[r2SCAN+rVV10] P-3m1 Pr2O3(0001) on F-43m BP(111)B: work of separation W_sep = 1.05 J/m^2, smallest cross-interface atomic separation = 1.33 Å, interface dipole (ID) = -1.17 eV